## monoclinic ZrO2 (space group P21/c), Co on Zr's site, charge -1, spin 2, about C1 symmetry, nucleus: Co with 5 O at 1.89 to 2.30 Å, part of the defect and with the most spin
HSE06 hybrid DFT results
remark: transition-metal guests' couplings missed their lab check; the orbital term is left out, and may be large
isotropic ⁵⁹Co hyperfine coupling a: -165 MHz
axial ⁵⁹Co hyperfine coupling b (A∥ = a + 2b): 46.0 MHz